an adsorbed ruthenium cluster of 5 atoms on clean RuAl(110) (lowest-energy structure found, unreacted with the surface) was studied in r2SCAN+rVV10 (remark: this method missed its lab check; the program warned about an electronic state; the slab's magnetism may be an artefact), where its island binding energy per atom with respect to well-separated adatoms (> 0 if bound) equals 0.46 eV, its single-atom removal energy, referenced to an isolated adatom on the surface equals 0.44 eV, its formation energy per atom relative to the bulk metal equals 1.12 eV, its Eb/n relative to isolated gas-phase atoms (positive = bound) equals 5.55 eV and its energy cost of dividing into two surface-bound clusters with 3 and 2 atoms equals 1.31 eV.
A Mg interstitial (Mg_{i}) in ZB indium monophosphide (in the lowest-lying minimum on its diffusion path) was studied in DFT (PBEsol) (remark: the same calculation in r2SCAN missed its lab check), where its diagonal component of the isotropic elastic dipole tensor, P11 = P22 = P33 (charge state +2, EF at VBM, positive for lattice expansion) equals 8.3 eV.
Within r2SCAN+rVV10//rev-vdW-DF2, Mo(cyclo[CCHCHCHCHCH]) adsorbed on Mo(321) precovered with 7.2 C per nm² (1.11 nm² cell) (remark: the same calculation in rev-vdW-DF2 missed its lab check on clean surfaces; the surface itself rearranges; the layer rearranges into a higher form than its reference, and a lower one may exist) is found to have an E_f [reference phases: Mo(s), CH4(g), H2(g)] of 5.19 eV and a ΔΔE_ads vs. clean surface (positive = weaker binding) of -0.13 eV.
Within r2SCAN+rVV10, SrTiO3 (perovskite, 4 f.u. cell, 1 Mg in place of Ti, 2 La in place of Sr) (most stable arrangement identified, P1 cell fully relaxed at 0 GPa) (remark: not checked against measurements) is found to have an effective number of nearest neighbors around La of 9.5, a maximum La displacement from the ideal position of 0.15 angstrom, an average Ti–ligand bond length of 1.948 angstrom, a shortest Ti bond length of 1.852 angstrom, an effective number of nearest neighbors around Ti of 5.8 and a maximum Ti displacement from the ideal position of 0.08 angstrom.
Within r2SCAN+rVV10, Si on W's site in 2H-WS2 [P63/mmc] (remark: this charge state isn't settled) is found to have a closest silicon–sulfur distance, charge state 0 of 2.21 angstrom and a distance of the Si atom from the lattice site, charge 0 of 0.55 angstrom.
charge-compensated Zn-doped tetragonal ZrO2 (P42/nmc) with Zn on 3.12% of cation sites and vacancies on 1.56% of O sites (-2% biaxial strain relative to the polar phase's (001) plane, lowest-energy orientation for this phase, one Zr31ZnO63 SQS cell) was studied in r2SCAN+rVV10, where its effective coordination number around Zn equals 3.7, its mean bond distance of Zn to its bonded neighbours equals 1.976 angstrom, its effective coordination number around Zr equals 6.6, its mean bond distance of Zr to its bonded neighbours equals 2.146 angstrom, its effective coordination number around O equals 3.3 and its mean bond distance of O to its bonded neighbours equals 2.142 angstrom.
The reaction O-[C4H12NSi]* + Hf(NMe2)4 → O-Hf(NMe2)3* + [C4H12NSi]NMe2* (Hf(NMe2)4 = tetrakis(dimethylamido)hafnium) at a full inhibitor layer of bis(dimethylamino)dimethylsilane (bound by SiMe2(NMe2)2 + H* → SiC4H12N* + C2H7N; 2.0 per nm²) on amorphous TiO2 with 4.1 OH per nm² (1.46 nm² cell) was studied in optB88-vdW//r2SCAN+rVV10 (remark: not checked against measurements; one patch of a glass that a learned potential made), where its reaction energy to the adsorbed products, relative to the separated reactants equals -1.01 eV.
a cluster of 5 Rh atoms on the clean β-Mo2N(001) surface (lowest-energy structure found, unreacted with the surface) was studied in DFT (PBEsol) (remark: the same calculation in r2SCAN+rVV10 missed its lab check; rests on an intact structure that is metastable against reacting with the surface), where its energy cost of dividing into two surface-bound clusters with 3 and 2 atoms equals 1.27 eV.
Within HSE06 + Boltzmann transport with a constant mean free path, Al2LiPt [Fm-3m, No. 225] (crystal structure from r2SCAN) (remark: the same calculation in r2SCAN missed its lab check) is found to have an apparent Hall density at T = 295 K based on the magnitude of the average RH of 2.70 ×10²² cm⁻³ and a Hall mobility per nm of mean free path at 295 K of 2.16 cm2/V·s.
Within transition-state theory on r2SCAN+rVV10, the reaction O-H* + Ru(EtCp)(dmpd) → O-Ru(EtCp)* + Hdmpd (Ru(EtCp)(dmpd) = (2,4-dimethylpentadienyl)(ethylcyclopentadienyl)ruthenium) at a full inhibitor layer of (dimethylamino)trimethylsilane (bound by SiMe3(NMe2) + H* → SiC3H9* + C2H7N; 0.7 per nm²) on SiOCH model surface of methylated a-SiO2 (2.8 Si-CH3/nm², 1.4 OH/nm²) (1.45 nm² supercell, gas pressure 10 Pa) (remark: not checked against measurements; one patch of a glass that a learned potential made; the slab may have a lower form; with estimated vibrations) is found to have an Ea for desorption of the gaseous product (Arrhenius, 250 °C) of 1.56 eV, a log₁₀ of the Arrhenius prefactor for desorption of the gaseous reaction product, in s⁻¹, at 250 °C of 19.7 and a log10 of the desorption rate constant of the gaseous product in s⁻¹ at 250 °C of 4.7.
SiMe2Cl2 adsorbed on Si(100)-(2×1), with one OH and one H on each dimer, and every OH on the same side of the row (adsorbed without dissociation, 0.85/nm²) was studied in HSE06-D3//r2SCAN+rVV10 (remark: not checked against measurements), where its E_ads (negative for stable adsorption) equals -0.50 eV.
Within rev-vdW-DF2, the reaction C2H2* → 2 CH* on Ir(111) (remark: not checked against measurements) is found to have a ΔrE for separately adsorbed species of -0.63 eV.
Within DD-RSH-CAM, Be replacing Al (Be_{Al}) in aluminium antimonide (AlSb) [F-43m, No. 216] (remark: this method missed its lab check) is found to have a highest stable charge state of 0.00 e and a lower end of the stable charge-state range of -1 e.
The reaction O-H* + ZrCp(NMe2)3 → O-Zr(C5H5)(NMe2)2* + HNMe2 (first ligand exchange) on hydroxylated wurtzite ZnO(0001) with 5.6 bridging OH/nm² (1.08 nm² supercell) was studied in RPBE//r2SCAN+rVV10 (remark: not checked against measurements; other bonds change too; the polar slab has an unscreened field), where its reaction energy with both reactants and products at infinite separation equals -0.28 eV, its reaction energy from separated reactants to adsorbed products, before desorption equals 0.51 eV and its desorption energy of the gaseous product equals -0.79 eV.
An O atom (in O2; bonded to O, and to Cu of the surface) of reacted O3 (split into O2 (on Cu) and O (on Cu)) on clean (111) surface of copper (coverage 1.14 × 10¹⁴ cm⁻²) was studied in r2SCAN+rVV10 (remark: other products may be lower), where its r(O-O) equals 1.45 angstrom, its distance from adsorbate O to the bonded surface Cu atom equals 1.88 angstrom and its perpendicular height above the outermost heavy atom of the adsorbate-free substrate equals 1.7 angstrom.
Interstitial Zr in ZrSi [Cmcm] (having pushed one Si off its site) was studied in r2SCAN + dilute-defect thermodynamics (remark: not checked against measurements; may not be converged with the cell's size), where its low-temperature effective formation energy at exact stoichiometry equals 8.22 eV.